{"formula": "HfZrTi2Se8", "sg": "Pmm2", "case": "Al-on-Ti substitution (site 1 of 2), substituted fraction x = 1/4", "xc": "DFT (PBEsol)", "lattice constant a [Å]": 3.605, "lattice constant b [Å]": 5.190, "lattice constant c [Å]": 15.77, "mean distance from the doped site to its 6 nearest neighbours [Å]": 2.561, "change in volume per atom [%]": -0.801}
{"formula": "SnPtS2Se2", "sg": "P3m1", "xc": "r²SCAN+D3(BJ)", "lattice constant a [Å]": 3.681, "lattice constant c [Å]": 11.49}
{"formula": "GeSi2N4", "sg": "Cc", "case": "Ce-on-Si substitution (site 2 of 2), substituted fraction x = 1/8", "xc": "DFT (PBEsol)", "lattice constant a [Å]": 6.630, "lattice constant b [Å]": 9.490, "lattice constant c [Å]": 5.812, "mean distance from the doped site to its 4 nearest neighbours [Å]": 2.196, "change in volume per atom [%]": 5.967}
{"formula": "A15 Mo3Ga", "xc": "r2SCAN meta-GGA", "lattice constant a [Å]": 4.947, "experiment": "a = 4.943 Å (β-W type)"}
{"formula": "ordered Ta0.5Nb1.5C", "sg": "P3m1", "case": "O-on-C substitution (next to 3 Nb and 3 Ta), substituted fraction x = 1/8", "xc": "DFT (PBE)", "lattice constant a [Å]": 3.134, "lattice constant c [Å]": 9.911, "mean distance from the doped site to its 6 nearest neighbours [Å]": 2.230, "change in volume per atom [%]": -0.356}
{"formula": "Ag5Pb2O6", "sg": "P-31m", "case": "As substituting for Pb, 16.7% As", "xc": "DFT (PBE)", "lattice constant a [Å]": 5.999, "lattice constant c [Å]": 6.465, "mean distance from the doped site to its 6 nearest neighbours [Å]": 1.927, "change in volume per atom [%]": -2.448}
{"formula": "schreibersite (triiron phosphide)", "case": "S-on-P substitution, with 25% sulfur", "xc": "DFT (PBE)", "lattice constant a [Å]": 9.057, "lattice constant c [Å]": 4.365, "mean distance from the doped site to its 9 nearest neighbours [Å]": 2.314, "change in volume per atom [%]": 0.112}
{"formula": "ScGaAl2O6", "sg": "Cm", "xc": "DFT (PBEsol)", "lattice constant a [Å]": 12.36, "lattice constant b [Å]": 3.060, "lattice constant c [Å]": 5.785}
{"formula": "In2CN", "sg": "R-3m", "xc": "DFT (PBE)", "lattice constant a [Å]": 3.343, "lattice constant c [Å]": 16.86}
{"formula": "Mo3InTe3", "sg": "P63/m", "case": "Pb-on-In substitution, substituted fraction x = 1/4", "xc": "DFT (PBEsol)", "lattice constant a [Å]": 9.282, "lattice constant c [Å]": 4.553, "mean distance from the doped site to its 9 nearest neighbours [Å]": 3.451, "change in volume per atom [%]": -1.058}
{"formula": "Cu2OSe", "sg": "P-4m2", "case": "H-on-O substitution, doped with 12.5% hydrogen, biaxially strained by -1.6% in the ordered crystal's own (001) plane", "xc": "DFT (PBE)", "lattice constant a [Å]": 3.200, "lattice constant c [Å]": 5.951, "mean distance from the doped site to its 4 nearest neighbours [Å]": 1.790, "change in volume per atom [%]": -0.277}
{"formula": "NbMoSe2Te2", "sg": "P3m1", "case": "Fe-on-Mo substitution, substituted fraction x = 1/4", "xc": "rev-vdW-DF2", "lattice constant a [Å]": 3.496, "lattice constant c [Å]": 13.32, "mean distance from the doped site to its 6 nearest neighbours [Å]": 2.569, "change in volume per atom [%]": -0.860}
{"formula": "GeSiO4", "sg": "Pc", "xc": "DFT (PBE)", "lattice constant a [Å]": 5.109, "lattice constant b [Å]": 7.164, "lattice constant c [Å]": 5.220}
{"formula": "TiSi3C4", "sg": "P3m1", "xc": "r2SCAN meta-GGA", "lattice constant a [Å]": 3.126, "lattice constant c [Å]": 10.40, "density [g/cm³]": 3.398, "mean distance to the nearest neighbour [Å]": 1.906, "shortest distance between two atoms [Å]": 1.879}
{"formula": "ordered Hg0.8Zn0.2Se", "sg": "R3m", "case": "Au-on-Hg substitution (site 4 of 4), with 25% gold", "xc": "DFT (PBE)", "lattice constant a [Å]": 4.303, "lattice constant c [Å]": 52.91, "mean distance from the doped site to its 4 nearest neighbours [Å]": 2.599, "change in volume per atom [%]": -3.580}
{"formula": "ordered Hf0.5Zr0.5O2", "sg": "Cmmm", "xc": "DFT (PBE)", "lattice constant a [Å]": 6.903, "lattice constant b [Å]": 6.920, "lattice constant c [Å]": 3.248, "density [g/cm³]": 7.144, "mean distance to the nearest neighbour [Å]": 2.108, "mean distance from O to its 3 nearest neighbours [Å]": 2.109}
{"formula": "YAlO3 (yttrium orthoaluminate)", "sg": "R32", "case": "N-on-O substitution (next to 2 Al and 2 Y), with 16.7% nitrogen", "xc": "r2SCAN meta-GGA", "lattice constant a [Å]": 5.383, "lattice constant c [Å]": 13.96, "mean distance from the doped site to its 4 nearest neighbours [Å]": 2.106, "change in volume per atom [%]": 2.327}
{"formula": "SrTiO3 (STO)", "sg": "P4/mmm", "case": "Y-on-Sr substitution, +1% (001) epitaxial strain, dopant fraction 1/6", "xc": "DFT (PBE)", "lattice constant a [Å]": 3.981, "lattice constant c [Å]": 3.869, "mean distance from the doped site to its 12 nearest neighbours [Å]": 2.730, "change in volume per atom [%]": -1.223}
{"formula": "GaAs (gallium(III) arsenide)", "sg": "I-4m2", "case": "with +3% equibiaxial strain applied parallel to (001)", "xc": "DFT (PBEsol)", "lattice constant a [Å]": 4.127}
{"formula": "In4P2AsSb", "sg": "Pm", "xc": "DFT (PBEsol)", "lattice constant a [Å]": 7.461, "lattice constant b [Å]": 4.304, "lattice constant c [Å]": 7.478}
{"formula": "delta-WN", "sg": "P-6m2", "xc": "r2SCAN meta-GGA", "lattice constant a [Å]": 2.857, "lattice constant c [Å]": 2.900, "density [g/cm³]": 16.03, "mean distance to the nearest neighbour [Å]": 2.196, "shortest distance between two atoms [Å]": 2.196, "experiment": "a = 2.893, c = 2.826 Å (simple hexagonal, 298 K), density 15940 kg/m³ (hexagonal)"}
{"formula": "HfNiPb", "sg": "F-43m", "xc": "DFT (PBEsol)", "lattice constant a [Å]": 6.119, "density [g/cm³]": 12.88, "mean distance to the nearest neighbour [Å]": 2.649, "mean distance from Pb to its 4 nearest neighbours [Å]": 2.649}
{"formula": "Hf2VN3", "sg": "P-3m1", "case": "Zr-on-Hf substitution (site 1 of 2), with 25% zirconium", "xc": "r2SCAN meta-GGA", "lattice constant a [Å]": 3.149, "change in volume per atom [%]": 0.634}
{"formula": "Al6N5P", "sg": "P3m1", "xc": "DFT (PBEsol)", "lattice constant a [Å]": 3.204, "lattice constant c [Å]": 15.87}
{"formula": "InGaPAs", "sg": "Pmm2", "case": "Sn-on-In substitution, -1% biaxial strain in the (001) plane ({001} in the parent tetragonal cell), 1/8 doping", "xc": "DFT (PBE)", "lattice constant a [Å]": 4.070, "lattice constant b [Å]": 4.097, "lattice constant c [Å]": 5.978, "mean distance from the doped site to its 4 nearest neighbours [Å]": 2.615, "change in volume per atom [%]": 0.682}
{"formula": "ordered PtGe0.25Si0.75", "sg": "Pm", "xc": "DFT (PBE)", "lattice constant a [Å]": 5.707, "lattice constant b [Å]": 3.657, "lattice constant c [Å]": 6.044}
{"formula": "HfNb3C2N2", "sg": "P-6m2", "case": "B-on-N substitution, substituted fraction x = 1/8", "xc": "DFT (PBE)", "lattice constant a [Å]": 3.115, "lattice constant c [Å]": 10.81, "mean distance from the doped site to its 6 nearest neighbours [Å]": 2.276, "change in volume per atom [%]": 0.969}
{"formula": "cubic lithium bismuthide", "sg": "Fm-3m", "case": "In-on-Li substitution (next to 4 Bi and 4 Li), with 8.33% indium", "xc": "DFT (PBEsol)", "lattice constant a [Å]": 6.862, "mean distance from the doped site to its 8 nearest neighbours [Å]": 3.069, "change in volume per atom [%]": 8.645}
{"formula": "ordered Hf0.5Zr0.5Si", "sg": "Pmc21", "case": "W-on-Hf substitution, with 25% tungsten", "xc": "DFT (PBEsol)", "lattice constant a [Å]": 3.755, "lattice constant b [Å]": 5.193, "lattice constant c [Å]": 6.798, "mean distance from the doped site to its 7 nearest neighbours [Å]": 2.683, "change in volume per atom [%]": -2.490}
{"formula": "SnGe2SiO8", "sg": "Imm2", "case": "Al-on-Ge substitution (site 1 of 2), substituted fraction x = 1/6", "xc": "r2SCAN meta-GGA", "lattice constant a [Å]": 6.227, "lattice constant b [Å]": 6.371, "lattice constant c [Å]": 5.822, "mean distance from the doped site to its 6 nearest neighbours [Å]": 1.920, "change in volume per atom [%]": -0.144}
{"formula": "GeSi3", "sg": "Pm", "xc": "r2SCAN meta-GGA", "lattice constant a [Å]": 6.722, "lattice constant b [Å]": 3.884, "lattice constant c [Å]": 9.507}
{"formula": "Cd5Zn2SSe6", "sg": "R3m", "xc": "r2SCAN meta-GGA", "lattice constant a [Å]": 4.207, "lattice constant c [Å]": 72.75}